Computed values

According to r2SCAN+rVV10, Ti₀.₅₈Nb₀.₁₉Al₀.₁₄La₀.₀₉O₁.₉₈ glass (remark: a learned potential made the glass) has a density of 4.372 g/cm³, a Young's modulus of 119.045 GPa, a mean coordination of the cations of 5.845, a mean bond length of 2.019 Å and a formation energy of -3.252 eV/atom.
At the r2SCAN+rVV10 level, Mg₀.₃₆Al₀.₃₅Hf₀.₂₉O₁.₄₇ glass (remark: a learned potential made the glass; this method failed its lab check; its conductivities tend to be low) shows a Allen-Feldman thermal conductivity (100 K) of 0.417 W/(m K), a Allen-Feldman thermal conductivity (150 K) of 0.637 W/(m K), a Allen-Feldman thermal conductivity (200 K) of 0.804 W/(m K), a Allen-Feldman thermal conductivity (250 K) of 0.925 W/(m K), a Allen-Feldman thermal conductivity (400 K) of 1.12 W/(m K) and a Allen-Feldman thermal conductivity (500 K) of 1.18 W/(m K).
At the HSE06 level, Si₀.₇₁Sr₀.₂₉O₁.₇₁ glass (remark: a learned potential made the glass) shows a calculated gap with tail states of 5.531 eV.
According to r2SCAN+rVV10, In₀.₄Sn₀.₂₃Zn₀.₂₃W₀.₁₄O₁.₇₁ glass (remark: a learned potential made the glass; this method failed its lab check; its conductivities tend to be low) has a Allen-Feldman thermal conductivity (600 K) of 0.781 W/(m K).
At the r2SCAN level, Hf₀.₄₁Al₀.₂₄Zr₀.₂₄Si₀.₁₁O₁.₈₈ glass (remark: a learned potential made the glass) shows a static dielectric constant of 15.562.
At the r2SCAN with HSE06's shift level, As₀.₄₇Se₀.₄Ge₀.₁₃ glass (remark: a learned potential made the glass) shows a refractive index at 1550 nm of 3.078.
According to r2SCAN with HSE06's shift, Se₀.₃₆Sb₀.₃₃Ge₀.₃₁ glass (remark: a learned potential made the glass) has a refractive index at 1550 nm of 4.538.
According to HSE06, Ru on Nb's site in amorphous Nb2O5 (mean over sites) (remark: this method failed its lab check; a learned potential made the glass) has a transition level above valence band (+1/0) of 1.84 eV, a transition level below conduction band (+1/0) of 2.47 eV, a transition level above valence band (0/-1) of 2.60 eV, a transition level below conduction band (0/-1) of 1.71 eV, a transition level above valence band (-1/-2) of 3.15 eV and a transition level below conduction band (-1/-2) of 1.16 eV.
At the r2SCAN level, glassy Zr₀.₆₇Cu₀.₃₃ (remark: a learned potential made the glass; this method failed its lab check) shows a total thermal conductivity (100 K) of 2.03 W/(m K), a total thermal conductivity (150 K) of 2.86 W/(m K), a total thermal conductivity (200 K) of 3.65 W/(m K), a total thermal conductivity (250 K) of 4.44 W/(m K), a total thermal conductivity (400 K) of 6.80 W/(m K) and a total thermal conductivity (500 K) of 8.38 W/(m K).
According to r2SCAN+rVV10, La₀.₅Pb₀.₅O₁.₂₅ glass (remark: a learned potential made the glass; the cells have voids) has a harmonic heat capacity (500 K) of 0.276 J/(g K) and a harmonic heat capacity (600 K) of 0.281 J/(g K).
At the r2SCAN+rVV10 level, Si₀.₆₃Al₀.₁₇Ca₀.₁Ge₀.₁O₁.₈₁ glass (remark: a learned potential made the glass) shows a Cahill-Pohl minimum thermal conductivity at 300 K of 0.99 W/(m K), a Cahill-Pohl minimum thermal conductivity at high temperature of 1.1 W/(m K), a longitudinal speed of sound of 5.42 km/s and a transverse speed of sound of 3.22 km/s.
At the r2SCAN+rVV10 level, Se₀.₇₁Sb₀.₂₉ glass (remark: a learned potential made the glass) shows a density of 5.03 g/cm³.
According to r2SCAN+rVV10, Si₀.₄₄S₀.₃₄Ge₀.₂₂ glass (remark: a learned potential made the glass) has a mean Born charge (Ge) of 0.61 e, a mean Born charge (S) of -1.88 e and a mean Born charge (Si) of 1.15 e.
According to r2SCAN+rVV10, Si₀.₂₂Zr₀.₁₈Zn₀.₀₆Te₀.₅₄O₁.₉₄ glass (remark: a learned potential made the glass) has a harmonic heat capacity (100 K) of 0.195 J/(g K), a harmonic heat capacity (150 K) of 0.277 J/(g K), a harmonic heat capacity (200 K) of 0.341 J/(g K), a harmonic heat capacity (250 K) of 0.389 J/(g K), a harmonic heat capacity (300 K) of 0.426 J/(g K) and a harmonic heat capacity (400 K) of 0.477 J/(g K).
At the r2SCAN+rVV10 level, O-La glass (40 at.% La, balance O) (remark: a learned potential made the glass) shows a density of 6.17 g/cm³.
According to r2SCAN+rVV10, silicon-boron-nitrogen-hydrogen glass (20 at.% Si, 29 at.% B, 21 at.% N and 30 at.% H, density 1.978 g/cm³) (remark: a learned potential made the glass) has a harmonic heat capacity (100 K) of 0.262 J/(g K), a harmonic heat capacity (150 K) of 0.451 J/(g K), a harmonic heat capacity (200 K) of 0.637 J/(g K), a harmonic heat capacity (250 K) of 0.809 J/(g K), a harmonic heat capacity (300 K) of 0.962 J/(g K) and a harmonic heat capacity (400 K) of 1.21 J/(g K).
At the r2SCAN level, glassy Cu₀.₆₇Co₀.₂₂P₀.₁₁ (remark: a learned potential made the glass; the alloy has partly unmixed; some cells are partly ordered) shows a harmonic heat capacity (100 K) of 0.252 J/(g K), a harmonic heat capacity (150 K) of 0.324 J/(g K), a harmonic heat capacity (200 K) of 0.361 J/(g K), a harmonic heat capacity (250 K) of 0.381 J/(g K), a harmonic heat capacity (300 K) of 0.393 J/(g K) and a harmonic heat capacity (400 K) of 0.405 J/(g K).
According to r2SCAN+rVV10, amorphous Ge27Se26Te26S21 (remark: a learned potential made the glass; this method failed its lab check; its conductivities tend to be low) has a Allen-Feldman thermal conductivity at 300 K of 0.129 W/(m K) and a thermal diffusivity at 300 K of 0.104 mm²/s.
According to r2SCAN, glassy Fe₀.₈₂Nb₀.₁₈ (remark: a learned potential made the glass) has a harmonic heat capacity (100 K) of 0.228 J/(g K), a harmonic heat capacity (150 K) of 0.302 J/(g K), a harmonic heat capacity (200 K) of 0.339 J/(g K), a harmonic heat capacity (250 K) of 0.358 J/(g K), a harmonic heat capacity (300 K) of 0.370 J/(g K) and a harmonic heat capacity (400 K) of 0.382 J/(g K).
According to r2SCAN+rVV10, Hf₀.₆₆Ba₀.₁₈Al₀.₁₆O₁.₇₄ glass (remark: a learned potential made the glass; this method failed its lab check; its conductivities tend to be low) has a Allen-Feldman thermal conductivity at 300 K of 0.676 W/(m K) and a thermal diffusivity at 300 K of 0.295 mm²/s.
According to r2SCAN+rVV10, silicon-carbon-hydrogen glass (76 at.% Si, 16 at.% C and 8 at.% H, density 2.123 g/cm³) (remark: a learned potential made the glass) has a Young's modulus of 103.823 GPa, a mean bond length of 2.233 Å, a formation energy of 0.304 eV/atom and a pressure of -3.954 GPa.
At the r2SCAN+rVV10 level, Se₀.₃₈Te₀.₃₇Ge₀.₂₅ glass (remark: a learned potential made the glass) shows a density of 4.79 g/cm³.
According to r2SCAN, glassy W₀.₅₇Cu₀.₄₃ (remark: a learned potential made the glass; the alloy has partly unmixed; some cells are partly ordered) has a harmonic heat capacity (500 K) of 0.185 J/(g K) and a harmonic heat capacity (600 K) of 0.186 J/(g K).
According to HSE06, an interstitial copper atom (Cuᵢ) in O-Al-Si glass (25 at.% Al and 12.5 at.% Si, balance O) (remark: this method missed its lab check; a learned potential made the glass; HSE06 spreads holes too much in silica; often inside a band) has a standard deviation over sites of the vertical level above valence band (charge +1 to +2) of 0.36 eV.